Computed values

Task: estimate the r²SCAN+rVV10 result for K2NaMoO3F3 (R3, No. 146).
Answer: heat of formation -2.73 eV per atom

Q: What does r2SCAN meta-GGA give for the yttrium tantalum niobium oxide Y3Ta2NbO12 (C2/c, No. 15)?
A: The heat of formation is -3.53 eV per atom.

Task: estimate the r2SCAN meta-GGA result for cesium tetrabromogallate (Pna2_1, No. 33).
Answer: heat of formation -1.43 eV per atom

Task: estimate the r²SCAN+rVV10 result for the iridium germanide IrGe2 (Cmce, No. 64).
Answer: heat of formation -0.23 eV per atom